V2Pt3Zn (P4/mmm), +0.75% [001] uniaxial strain
functional: DFT-LDA
electronic density of states near the Fermi level (within about 0.2 eV): 0.581 states/eV per atom
strain energy per atom: 0.602 meV per atom
uniaxial stress (+ tensile, − compressive): 2.017 GPa